Simulation summary

Formula  Symmetry  System  Theory  Shear modulus G [GPa]  Young modulus [GPa]  measured
Co1 Si1 Ta1  Pnma  -  r2SCAN meta-GGA  150.4  377  -
ZrCo2Si4  Cmcm  -  DFT (PBE)  58  156  -
B2 Be3 Si1  I-42d  -  DFT (PBE)  181  395  -
Os2TaGa  Fm-3m  -  DFT (PBE)  125  324  -
AlB2-type titanium diboride  -  -  DFT (PBE)  256  574  shear modulus = 249 GPa (ceramic), Young's modulus = 550 GPa (ceramic, hot-pressed)
B2 K1 Si1  I4/mmm  -  r2SCAN meta-GGA  32  77  -
wolframite-type iron(III) niobate  -  -  r2SCAN+U  79.2  210  -
Be1 C1 Si1 Th2  R3m  nonmagnetic calculation  r2SCAN meta-GGA  86  210  -
Lu1 Zn5  P6/mmm  -  r2SCAN meta-GGA  59.4  148  -
Ac1 Cu1 Sn1  P42mc  -  r2SCAN meta-GGA  33  85  -
Cr7 Mg1 Rh2  P4/mmm  -  r2SCAN meta-GGA  97  232  -
B1 Ca1 N1 Ni1  P4/nmm  -  r2SCAN meta-GGA  80  202  -
Ga2 Gd1 Pd1  Cmcm  -  r2SCAN meta-GGA  50  130  -
Al1 Cu1 S4 Sn1  I-4  -  r2SCAN meta-GGA  26  66  -
Cr1 Fe1 O3  R-3  -  r2SCAN+U  103  267  -
Be1 Mn1 O6 Pr2  R-3  -  r2SCAN meta-GGA  71  190  -
Ga1 Hf1 Ni1  P63/mmc  nonmagnetic calculation  r2SCAN meta-GGA  63  166  -
SrTe2  I4/mcm  -  r2SCAN meta-GGA  21  52  -
TaMoN2  P63/mmc  -  r2SCAN meta-GGA  260  628  -
B1 Be1 Ni1 Tm1  P212121  -  DFT (PBE)  73.4  185  -
Au2 Ga1 La1 Si1  I4mm  -  r2SCAN meta-GGA  46.3  121  -
N1 Ti3 Zn1  Pm-3m  -  r2SCAN meta-GGA  99  250  -
F6 Hg1 Pb1  Amm2  -  r2SCAN meta-GGA  26  70  -
Be4 Fe1 Ni1  P4/mmm  -  r2SCAN meta-GGA  119  282  -
orthorhombic Ti3Sn  -  nonmagnetic calculation  DFT (PBE)  52  135  -
Al1 Ni3 O8 Rb1  Cm  -  r2SCAN+rVV10  83  216  -
B6 Gd1 Mo1 W1  Pmma  -  r2SCAN meta-GGA  186  446  -
W2NiIr4Ga  I4/mmm  -  r2SCAN meta-GGA  152  388  -
O8 Te3  C2  -  r2SCAN+rVV10  72  172  -
Nd1 Os3 Si3 Y1  P4/nmm  -  r2SCAN meta-GGA  67  168  -
Te1 Ti3  Pm-3n  nonmagnetic calculation  r2SCAN meta-GGA  22  63  -
sodium hydrosulfide (NaHS)  P3112  -  r2SCAN meta-GGA  6.4  17  -